We ran transition-state theory on rev-vdW-DF2//r2SCAN+rVV10 on the etch step Cl2(g) → Cl (on a further Ge) + Cl (on a further Si), with the surface's Ge-Si parted (the first reaction of Cl2 near the Si-Ge dimer bond of (*GeH)(*Si)2SiH) on H-covered Si<sub>0.5</sub>Ge<sub>0.5</sub>(100) surface (2×1, 1 H on each dimer atom) (at a site with one Si that starts bonded to H at 1.49, Si at 2.35, Si at 2.36 and Ge at 2.46 Å, 1.22 nm² cell) (remark: r2SCAN+rVV10 missed its lab check on barriers; a lower path may exist; another bond may react more easily; one random arrangement of the alloy) and found that its log₁₀ of the barrier-crossing rate (s⁻¹ per free site) from the gas phase at 25 °C and 1 Torr is 3.5, its log₁₀ of the barrier-crossing rate (s⁻¹ per free site) from the gas phase at 250 °C and 1 Torr is 3.0, its log₁₀ of the barrier-crossing rate (s⁻¹ per free site) from the gas phase at 600 °C and 1 Torr is 2.8, its decadic logarithm of the barrier-crossing rate constant in s⁻¹ from the adsorbed state at 25 °C is 9.3, its decadic logarithm of the barrier-crossing rate constant in s⁻¹ from the adsorbed state at 250 °C is 10.3 and its decadic logarithm of the barrier-crossing rate constant in s⁻¹ from the adsorbed state at 600 °C is 10.9.
We ran ωB97M-V/SMD//B3LYP-D4 on the aqueous cleavage of the Si-C bond of Si(OH)2F-CH2SiH3 (a cluster model of SiC or SiCO) by OH⁻ with N(CH3)4⁺ (3 further explicit waters, etchant at 1 mol/L, its parts already together, associative path) (remark: this method missed its lab check) and found that its electronic energy of the pre-reaction complex with respect to the separated reactants is -95.9 kJ mol⁻¹, its electronic energy of transition state 1 (silicon–oxygen bond formation) referenced to the infinitely separated reactants is -39.9 kJ mol⁻¹, its E<sub>elec</sub> rel. to isolated reactants (INT, adduct) is -88.1 kJ mol⁻¹, its ΔE(TS2, Si–C cleavage + H transfer) vs. separated reactants is 18.8 kJ mol⁻¹ and its ΔE<sub>el</sub>(separated reactants → product complex) is -167.4 kJ mol⁻¹.